DFT results

With MACE-MPA-0 (machine-learned potential), we obtain for Ti2PdN (R-3m, rhombohedral) an average volume per atom of 13 Å³/atom.
Calculations on Rb3Ag3As2 (R-3m, rhombohedral) with PBEsol yield an average volume per atom of 29 Å³/atom.